Within SCAN, TaNb3BC3 in Cm, no. 8 (remark: doubtful: it includes the strain energy of another functional's geometry) is found to have an enthalpy of mixing ΔH_mix from the Cm end members TaNb3B4 and TaNb3C4 of 486.8 meV per atom. Within PBEsol, TaNb3B2C2 in Cm, no. 8 (remark: doubtful: the cell and its end members may not have kept one structure) is found to have an enthalpy of mixing ΔH_mix from the Cm end members TaNb3B4 and TaNb3C4 of 342.1 meV per atom.